Simulation summary

Se5Te in P1 | PET-OMAD-S+D3(BJ) (machine-learned potential) | energy relative to the C2 ordering with 33% unlike pairs -8.267 meV per atom